First-principles data

## GeTe8V4 in F-43m
r2SCAN+rVV10 results
occupied Te 5s band center relative to the Fermi level: -11.40 eV
Te 5p orbital occupancy per atom: 4.3
occupied Te 5p band center relative to the Fermi level: -2.99 eV

## KCuScS3 in P21/m
DFT-r2SCAN results
occupied S 3p band center relative to the Fermi level: -2.25 eV

## As2La4SSn in P2/m
r2SCAN+rVV10 results
occupied S 3p band center relative to the Fermi level: -3.73 eV

## Ge2Te3 in R-3m
r2SCAN+rVV10 results
occupied Te 5p band center relative to the Fermi level: -2.70 eV

## Ag3SnTe4 in I-42m
r2SCAN+rVV10 results
occupied Te 5s band center relative to the Fermi level: -11.18 eV
Te 5p orbital occupancy per atom: 4.5
occupied Te 5p band center relative to the Fermi level: -2.52 eV

## Cu4S3Tl in P4/mmm
DFT-r2SCAN results
occupied S 3p band center relative to the Fermi level: -4.16 eV

## Ag2Cl8SnTl in P-1
r2SCAN+rVV10 results
occupied Sn 5s band center relative to the Fermi level: -9.33 eV
Sn 5p orbital occupancy per atom: 1.7
Cl 3p orbital occupancy per atom: 5.4
occupied Cl 3p band center relative to the Fermi level: -3.18 eV

## Pd2Rb2S4U in C2/m
DFT-r2SCAN results
occupied U 5f band center relative to the Fermi level: -1.31 eV
S 3p orbital occupancy per atom: 4.6
occupied S 3p band center relative to the Fermi level: -3.61 eV